HF + SiH2(OH)(SiH3) → SiH2F(SiH3) + H2O (in water), undissociated species, c = 1 mol/L, pure H2O as implicit solvent only
functional: ωB97M-V/SMD//B3LYP-D4
remark: checked against only a few measurements; the continuum hydrates HF too weakly
ΔG_rxn at 25 °C: -32.1 kJ/mol
ΔE_rxn (electronic): -41.1 kJ/mol

amorphous ternary oxide containing indium and gallium in a mole ratio of 2 to 1, metal with a share of the trapped electrons at an O vacancy (charge 0)
functional: HSE06 ΔSCF on r2SCAN geometries
remark: not checked against measurements; a learned potential made the glass; some sites may ionize in a larger cell; some sites include a lasting rearrangement of the glass
In 3d ⟨ΔEb⟩ over 10 In sites (zero at the mean In binding energy of the film without defects): -0.45 eV
lowest shift in In 3d core-electron binding energy (ΔCEBE) among 10 indium sites, measured from the indium mean in the defect-free film: -0.85 eV
highest In 3d core-level shift among 10 In sites, relative to the mean In 3d binding energy of the defect-free film: 0.00 eV
1σ width of the In 3d core-level shift (CLS) distribution for the 10 sites where that species is In: 0.28 eV
ΔEB(In 3d) relative to the In average in the defect-free film (mean of the 5 sites coordinated to 4 O): -0.50 eV
ΔEB(In 3d) relative to the In average in the defect-free film (mean of the 4 sites coordinated to 5 O): -0.45 eV

α-cristobalite SiO2(101) slab with single (Q3) silanols at a coverage of 4.9 nm⁻², reacted Al2Cl6 (split into 2 × AlCl3 (on O)), 0.61 nm⁻² coverage
functional: r2SCAN on r2SCAN+rVV10 geometries
remark: other products may be lower
ΔE_vac (adsorbate-covered minus adsorbate-free surface): 0.86 eV

gas-phase reaction Hf(N(CH3)2)3Cp + C6H5OH → Hf(OC6H5)(N(CH3)2)3 + CpH, second reactant: a molecular model of a phenolic hydroxyl; surface modeled: an oxidised carbon mask, or a resist
functional: ωB97X-D3(BJ)
singlet TS entropy relative to isolated reactants (T = 298 K, p = 1 bar): -196.8 J/(mol K)
ZPVE term in the enthalpy barrier for the singlet channel with respect to infinitely separated reactants: -11.1 kJ/mol

Ga-doped polar orthorhombic Hf0.5Zr0.5O2 (Pca2₁) with Ga on 6.25% of cation sites and charge-compensating vacancies on 1.56% of O sites, biaxially strained (-3%) (001) film, one Hf15Zr15Ga2O63 special quasi-random supercell, monodomain state, direction 1 the long axis and direction 3 the polar axis, with P measured from fluorite
functional: r2SCAN
remark: not checked against measurements
elastic modulus C11: 432 GPa
elastic modulus C22: 409 GPa
elastic modulus C33: 437 GPa
elastic modulus C23: 166 GPa
elastic modulus C13: 129 GPa
elastic modulus C12: 209 GPa

wurtzite zinc monoxide in P63mc, oxygen–zinc divacancy, charge +1, spin 1/2, about C1 symmetry, nucleus: O with 3 Zn at 1.89 to 1.90 Å, 3.5 Å from the atom with the most spin
functional: r2SCAN on HSE06 geometries
remark: in a test radical the isotropic part was over 25% off the all-electron value
¹⁷O A_iso: -10.8 MHz
¹⁷O dipolar hyperfine coupling T (A∥ = a_iso + 2T): -11.8 MHz

wurtzite cadmium(II) selenide, interstitial copper atom
functional: r2SCAN+rVV10
net atomic charge of Cu from Bader analysis, defect charge state +1: 0.35 e

free-standing (01-11) film of 6 cation layers cut from hexagonal (P-3m1) La2O3, indices based on a 3.9 × 3.9 × 6.1 Å unit cell, -2% in-plane biaxial strain, no adsorbates
functional: r2SCAN on r2SCAN+rVV10 geometries
remark: not checked against measurements
surface energy γ (mean of both faces, relative to the equally strained crystal): 0.72 J m⁻²
energy relative to the bulk hexagonal (P-3m1) phase without strain: 214.1 meV per cation
energy of the equally strained crystal that it was cut from relative to the bulk hexagonal (P-3m1) phase without strain: 17.4 meV per cation
absolute vacuum-level difference between the two surfaces: 0.00 eV